First-principles data

We ran r²SCAN on r²SCAN+rVV10 geometries on the reaction Ga-O + NH3 → Ga-NH2 + H-O of one molecule with one Ga-O bond in non-crystalline InGaZnO4 (for one 1.91 Å Ga–O bond chosen for a low-energy transition state, attacked Ga bonded to 5 O, leaving O bonded to 2 Ga and 1 In at 104° and 105° to that bond) (remark: barely checked against measurements; a learned potential made the glass; other bonds change too; probably about 0.2 eV too low, to judge by coupled cluster on molecules; the search is unsure in glasses with a metal) and found that its reaction barrier measured from the free molecule and the empty glass is 0.52 eV.
We ran ωB97X-D3(BJ) on gaseous Zr(PH2)Cl3 and found that its electric dipole moment is 0.44 D.
We ran r²SCAN+rVV10 on a surface O atom (bonded to Ga, and to Ta of the adsorbate; accepting an H bond from O; 0.4 Å below the adsorbate-free surface's top heavy atom) beside the adsorbed product of the step O-H* + Ta(NMe2)5 → O-Ta(NMe2)4* + HNMe2 on OH-covered β-Ga2O3(010) (terminal hydroxyl density 5.8 nm⁻², bridging hydroxyl density 5.8 nm⁻²) (coverage 0.73 × 10¹⁴ cm⁻²) (remark: the product may have lower forms) and found that its oxygen–gallium bond length is 1.86 angstrom, its bond length between surface O and adsorbate Ta is 1.94 angstrom and its r(H···A) as hydrogen-bond acceptor from O–H is 1.78 angstrom.
We ran HSE06 on defect complex V_O + 2 H near the heterointerface of an amorphous La2O3 film on amorphous SiO2 (6.0 Å from interface 1 on the amorphous SiO2 side) (remark: one site in one model; the passivant doesn't stay bonded at the defect; includes a wider rearrangement of the stack; an unsure charge correction; not checked against measurements) and found that its binding energy of 2 H relative to free atoms (positive = bound), with the Fermi level at the valence band maximum of amorphous La2O3 is 8.48 eV.